First-principles data

formula  symmetry  case  experiment  theory  remark  result
ZrGe2SSe5  Cm  -  -  rev-vdW-DF2  -  density of states within about 0.2 eV of the Fermi level 0.277 states/eV per atom
Co3NiAl2  Cm  +1.6% biaxial strain in the (100) plane  -  DFT-r2SCAN  -  density of states within about 0.2 eV of the Fermi level 0.634 states/eV per atom; spin polarisation near the Fermi level -45.45 %; largest spin moment on one atom 1.662 μB; energy relative to the unstrained cell 1.121 meV/atom; mean in-plane stress, positive in tension 0.879 GPa
Sr3Zn  P4/mmm  +2% biaxial strain in the (001) plane  -  vdW-DF2  -  density of states within about 0.2 eV of the Fermi level 0.996 states/eV per atom; mean Fermi velocity 3.160 10⁵ m/s; energy relative to the unstrained cell 2.484 meV/atom; mean in-plane stress, positive in tension 0.450 GPa
VCu3  P63/mmc  -  -  HISS  -  density of states within about 0.2 eV of the Fermi level 0.349 states/eV per atom; largest spin moment on one atom 2.872 μB
Ru2BiO6  P-31m  +1% biaxial strain in the (0001) plane  -  DFT-r2SCAN  doubtful: the average over energy may be far from the value at the Fermi level itself, and can even change the other way  density of states within about 0.2 eV of the Fermi level 0.790 states/eV per atom
Co7RhNi2  P3m1  -  -  mBEEF  -  density of states within about 0.2 eV of the Fermi level 0.752 states/eV per atom; spin polarisation near the Fermi level -56.21 %; largest spin moment on one atom 1.969 μB
Ta5Sn  Cmmm  -  -  AM05  -  density of states within about 0.2 eV of the Fermi level 0.724 states/eV per atom
rhenium(VI) fluoride  R-3  at 4 GPa  -  PBEsol+SOC  doubtful: the result may owe much to the strain of another method's geometry  density of states within about 0.2 eV of the Fermi level 0.825 states/eV per atom
Zn2GaMg  Pmma  +2% uniaxial strain along [001], other dimensions held  -  r2SCAN+SOC  -  density of states within about 0.2 eV of the Fermi level 0.301 states/eV per atom
Ta3Hf2W3  Immm  on the lattice of Ta3Nb2W3  -  HISS  -  density of states within about 0.2 eV of the Fermi level 0.655 states/eV per atom
Sc2Au2Ag3  C2/m  -  -  DFT (LDA)  -  density of states within about 0.2 eV of the Fermi level 0.381 states/eV per atom
NpAl3  Pm-3m  +4.5% uniaxial strain along [110]  unstrained NpAl3 (AuCu3 type, Pm-3m): ordered moment 1.2 μB (for Np, neutron diffraction or Mössbauer)  LDA+SOC  not the ground state  density of states within about 0.2 eV of the Fermi level 1.401 states/eV per atom; largest spin moment on one atom 2.921 μB; largest orbital moment on one atom, in size 3.064 μB